Simulation summary

1. 4H-SiC, Si$_{\mathrm{C}}$ center, 4H host, defect of charge 0 at the C site having 4 Si atoms 1.89 Å away: r2SCAN (remark: such values missed their lab check) initial-state C 1s BE shift vs. the perfect crystal (avg. of 5 atoms, 3.1 Å from defect center) 0.00 eV, initial-state C 1s BE shift vs. the perfect crystal (avg. of 5 atoms, 3.2 Å from defect center) 0.01 eV, initial-state chemical shift of the carbon 1s binding energy for one atom 5.0 Å from the centre of the defect, referenced to the perfect lattice 0.10 eV